We ran optB88-vdW//rev-vdW-DF2 on CH2OH adsorbed on Ru(0001) precovered with 2.5 acac per nm² (1.59 nm² cell, acac: acetylacetonate) (remark: the same calculation in rev-vdW-DF2 missed its lab check on clean surfaces; the clean surface's cell may differ in width) and found that its adsorption energy penalty vs. the clean surface (positive = weaker binding) is 0.01 eV.
We ran rev-vdW-DF2 on O2 on Cl-precovered Rh(211) (5.6 Cl/nm²) (1.07 nm² of surface per periodic cell) (remark: this method missed its lab check on clean surfaces; an adsorbed state may be short-lived; it may split as it lands) and found that its adsorption energy penalty vs. the clean surface (positive = weaker binding) is 1.13 eV.
We ran optB88-vdW//rev-vdW-DF2 on MoI4 adsorbed on the Si-terminated Mo3Si(110) surface precovered with 8.9 Si atoms/nm² (1.35 nm² of surface per periodic cell) (remark: the same calculation in rev-vdW-DF2 missed its lab check on clean surfaces; it may split as it lands) and found that its adsorption energy penalty vs. the clean surface (positive = weaker binding) is 1.24 eV.
When MoOF4 on Zn-precovered Mo(110) (14.3 Zn/nm²) (1.12 nm² of surface per periodic cell) is calculated with rev-vdW-DF2 (remark: this method missed its lab check on clean surfaces; it may split as it lands; it binds differently on the clean surface), the adsorption energy penalty vs. the clean surface (positive = weaker binding) is 2.40 eV.
When MeCp-precovered Ir(111) (1.9 ligands/nm²) with adsorbed CH3O (1.61 nm² of surface per periodic cell) is calculated with optB88-vdW//rev-vdW-DF2 (remark: the same calculation in rev-vdW-DF2 missed its lab check on clean surfaces; the clean surface's cell may differ in width), the adsorption energy penalty vs. the clean surface (positive = weaker binding) is -0.05 eV.
When SiHI2 adsorbed on Si-terminated tetragonal MoSi2(112) precovered with 2.4 (CH3)3CN per nm² (1.65 nm² cell) is calculated with r2SCAN+rVV10//rev-vdW-DF2 (remark: the same calculation in rev-vdW-DF2 missed its lab check on clean surfaces; an adsorbed state may be short-lived; the clean surface's cell may differ in width), the adsorption energy penalty vs. the clean surface (positive = weaker binding) is 0.41 eV.
We ran optB88-vdW//rev-vdW-DF2 on AlH(CH3)2 on the Al/Rh-terminated (110) surface of RhAl at an initial PF3 coverage of 3.0 nm⁻² (1.01 nm² of surface per periodic cell) (remark: the same calculation in rev-vdW-DF2 missed its lab check on clean surfaces; a bond is so stretched that an adsorbate may be little more than its pieces) and found that its adsorption energy penalty vs. the clean surface (positive = weaker binding) is 0.20 eV.
We ran optB88-vdW//rev-vdW-DF2 on adsorbed SiH2Cl on the Co/Si-terminated (100) surface of CoSi at a cyclopentadienyl precoverage of 1.9 nm⁻² (1.56 nm² of surface per periodic cell) (remark: the same calculation in rev-vdW-DF2 missed its lab check on clean surfaces; the clean surface's cell may differ in width) and found that its adsorption energy penalty vs. the clean surface (positive = weaker binding) is -0.07 eV.
When SiH3SiHSiH3 adsorbed on Si-terminated CoSi2(111) precovered with 2.7 Me-amd per nm² (1.49 nm² cell, Me-amd: N,N'-dimethylacetamidinate) is calculated with optB88-vdW//rev-vdW-DF2 (remark: the same calculation in rev-vdW-DF2 missed its lab check on clean surfaces; a bond is so stretched that an adsorbate may be little more than its pieces; an adsorbed state may be short-lived; the layer has a lower arrangement that the search missed; the clean surface was searched harder than the layer; the clean surface's cell may differ in width), the adsorption energy penalty vs. the clean surface (positive = weaker binding) is 0.87 eV.
We ran r2SCAN+rVV10//rev-vdW-DF2 on SiH2I adsorbed on Ni/Si-terminated NiSi(111) precovered with 1.9 (EtCp) per nm² (1.54 nm² cell) (remark: the same calculation in rev-vdW-DF2 missed its lab check on clean surfaces; the clean surface's cell may differ in width) and found that its adsorption energy penalty vs. the clean surface (positive = weaker binding) is -0.04 eV.
We ran rev-vdW-DF2 on TaF4 adsorbed on the Si-terminated TaSi2(10-12) surface precovered with 15.7 Si atoms/nm² (1.53 nm² of surface per periodic cell) (remark: this method missed its lab check on clean surfaces; the surface itself rearranges; the layer rearranges into a lower form than its reference; the layer is metastable; the clean surface was searched harder than the layer) and found that its adsorption energy penalty vs. the clean surface (positive = weaker binding) is 0.48 eV.
We ran RPBE//rev-vdW-DF2 on AlH(CH3) adsorbed on Al/Ir-terminated IrAl(110) precovered with 3.9 Al per nm² (1.02 nm² cell) (remark: the same calculation in rev-vdW-DF2 missed its lab check on clean surfaces; an adsorbed state may be short-lived; a bond is so stretched that an adsorbate may be little more than its pieces; the clean surface was searched harder than the layer) and found that its adsorption energy penalty vs. the clean surface (positive = weaker binding) is 1.17 eV.